Computed values

| Compound | Space group | System | Method | Remark | Total EPC strength λ | Electron mean free path λ (300 K) [nm] | measured |
|---|---|---|---|---|---|---|---|
| Al | Fm-3m | (110) biaxial strain, ε = +1% | r2SCAN | doubtful: the k-mesh, or the interpolation on it, may be too coarse | 0.392 | 25.65 | unstrained Al (Fm-3m): electron–phonon coupling constant = 0.4 (approximate) |